Simulation summary

Task: estimate the r²SCAN result for tetragonal LaPtIn₄Ga₂ [P4/mmm] ((001)-plane biaxial strain: -3%).
Answer: lattice constant a 4.454 Å, lattice constant c 8.956 Å, density 8.717 g/cm³, mean distance to the nearest neighbour 2.738 Å, shortest distance from Ga to its first shell of neighbours 2.410 Å and longest distance from Ga to its first shell of neighbours 2.410 Å

Q: What does AM05 give for KP3O8 [C2/m]?
A: The energy of formation is -2.09 eV/atom.

Q: What does r²SCAN give for rhombohedral LaGaO3 [R-3c] (+3.6% shear strain between [0001] and [1-100]) (remark: doubtful)?
A: The hole mass (harmonic mean over directions) is 1.336 m_e.

Q: What does PET-OMat-S (machine-learned potential) give for Pt3Ir2PdNi6 [Pmm2] (remark: without LO-TO splitting)?
A: The top optical phonon is 242 cm-1.

Q: What does GGA-PBEsol give for In3GaP3Sb [Cm] (-3% uniaxial strain along [010])?
A: The volume is 25.7 Å³/atom.

Task: estimate the r²SCAN result for orthorhombic MnFe₆Ge₆ [Immm].
Answer: lattice constant a 5.018 Å, lattice constant b 8.099 Å, lattice constant c 8.700 Å, density 7.757 g/cm³ and mean distance to the nearest neighbour 2.515 Å

Task: estimate the PET-MAD-S 1.6 (machine-learned potential) result for tetragonal Al₄GeSb₂Se [I-42m].
Answer: elastic constant C44 40.09 GPa, Poisson's ratio (Hill average) 0.265, longitudinal speed of sound in a polycrystal 4.948 km/s, transverse speed of sound in a polycrystal 2.799 km/s and elastic Debye temperature 310.9 K

Q: What does GGA-PBEsol give for orthorhombic MgTiAg₄ [Cmmm]?
A: The volume is 16.7 Å³/atom.

Q: What does GGA-PBEsol give for tetragonal YAu₂GaAl [P4/nmm]?
A: The density of states within about 0.2 eV of the Fermi level is 0.487 states/eV per atom.

Q: What does r2SCAN-L give for trigonal Nb₂MoO₆ [P-31c] (remark: doubtful: it includes the strain energy of another functional's geometry)?
A: The energy relative to the P-31m order with 67% unlike pairs is -88.51 meV/atom.

Q: What does N12 give for C2H8AtN [C2/m]?
A: The calculated smallest direct gap is 3.774 eV.

Task: estimate the r²SCAN result for Cu2GeO3 [Cc].
Answer: lattice constant a 5.461 Å, lattice constant b 10.63 Å, lattice constant c 5.391 Å, density 5.517 g/cm³, mean distance to the nearest neighbour 1.819 Å and β of the conventional cell 107.6 °